With LAK, we obtain for a neutral Ir-on-In antisite in Ir7In (Fm-3m) (32-atom cell, In-rich) (remark: doubtful: it includes the strain energy of another functional's geometry) a formation energy of -0.17 eV. Calculations on neutral Cu_Pd (site 2 of 4) in tetragonal Zr2Pd9Cu (No. 123) (relative to the pure elements, supercell of 24 atoms) with GGA-PBEsol yield a formation energy of 0.64 eV. Calculations on a neutral Ir-on-Sc antisite (11-fold site) in Sc4IrCo2 (R-3m) (28-atom cell, from the pure elements) with HSE06 (remark: doubtful: it includes the strain energy of another functional's geometry) yield a formation energy of 0.21 eV. With PET-OMat-S (machine-learned potential), we obtain for neutral V_Ti in trigonal Ti6CN (No. 163) (relative to the pure elements, supercell of 48 atoms) a formation energy of 3.45 eV. With optPBE-vdW, we obtain for neutral V_Fe (next to 2 Fe, 6 Ga and 3 Mo) in hexagonal MoFeGa (No. 189) (relative to the pure elements, supercell of 27 atoms) (remark: doubtful: it includes the strain energy of another functional's geometry) a formation energy of 1.06 eV. With HSE06+D3(BJ), we obtain for neutral Sb_Te (site 5 of 9) in triclinic InSb5Te9 (No. 1) (relative to the pure elements, supercell of 30 atoms) (remark: doubtful: it includes the strain energy of another functional's geometry) a formation energy of 1.11 eV. Calculations on a neutral Cr vacancy in Nb3Cr (Fm-3m) (32-atom cell, Nb-rich) with LDA (remark: doubtful: it includes the strain energy of another functional's geometry) yield a formation energy of 3.20 eV. Calculations on a neutral Zr vacancy in Cs2ZrO3 (Cmcm) (36-atom cell, from the pure elements) with LDA (remark: doubtful: it includes the strain energy of another functional's geometry) yield a formation energy of 16.67 eV. Calculations on a neutral Bi interstitial in Ge2BiGaTe5 (R3m) (36-atom cell, from the pure elements) with rVV10 yield a formation energy of 0.06 eV. Calculations on neutral V_Ti in tetragonal Ba2LaTi2O7 (No. 139) (relative to the pure elements, supercell of 24 atoms) with MACE-MPA-0 (machine-learned potential) yield a formation energy of 8.58 eV. With MS1, we obtain for a neutral Ge-on-Si antisite in MoGeSi (P4/nmm) (24-atom cell, from the pure elements) (remark: doubtful: it includes the strain energy of another functional's geometry) a formation energy of 0.39 eV. With r2SCAN+D3(BJ)-ATM, we obtain for neutral Sn_Ge (site 2 of 2) in orthorhombic Sn5Ge2Si3 (No. 44) (relative to the pure elements, supercell of 30 atoms) (remark: doubtful: it includes the strain energy of another functional's geometry) a formation energy of -0.03 eV. With r²SCAN, we obtain for a neutral O interstitial in Cr2Rh3 (I4/mmm) (25-atom cell, Cr-rich) a formation energy of -1.44 eV. With HSE06, we obtain for neutral V_Ga (site 2 of 5) in orthorhombic Ga8AsSb7 (No. 38) (relative to the pure elements, supercell of 32 atoms) (remark: doubtful: a missing or small moment may come from starting with too little spin, or none) a formation energy of 2.93 eV. Calculations on neutral V_Rh (site 2 of 4) in monoclinic Mg3LaRh8 (No. 8) (relative to the pure elements, supercell of 36 atoms) with GGA-PBEsol yield a formation energy of 1.33 eV. With LAK, we obtain for neutral B_i in hexagonal LaTiGe3 (No. 194) (relative to the pure elements, supercell of 30 atoms) (remark: doubtful: it includes the strain energy of another functional's geometry) a formation energy of 2.95 eV.